Simulation summary

We ran PBEsol ΔSCF on r2SCAN+rVV10 geometries on a B atom (in a molecule with no bond to the surface; bonded to 3 O) of intact adsorbed B(OMe)3 on (101) surface of α-cristobalite SiO2 with a single-silanol density of 4.9 nm⁻² (areal coverage of 0.61 per square nanometer) (remark: its lab check passed, but had no case like this) and found that its B 1s BE (vs. E_vac of the adsorbate-free surface, one-point calibration to experiment) is 198.60 eV.
We ran DD-PBE0 on HSE06 geometries on Rh substituting for Si (Rh_Si) in 4H-carborundum (4H polytype, charge 0, spin 1/2, on the hexagonal site of Si, about Cs symmetry, nucleus: Si with 4 C at 1.87 to 1.89 Å, 3.12 Å from the atom with the most spin, mean of 2 alike) (remark: the isotropic part lacks core polarization) and found that its isotropic part of the ²⁹Si hyperfine tensor is -21.0 MHz and its anisotropic part b of the silicon-29 hyperfine interaction (where A∥ = a + 2b) is -1.45 MHz.